Calculated properties

ilmenite cadmium metastannate was studied in r²SCAN, where its calculated band gap equals 1.78 eV. Measurements on it find a band gap of 3.07 eV (ilmenite).
Within r²SCAN, NaMgTaIr [P4/nmm] is found to have an energy of formation of -0.34 eV per atom.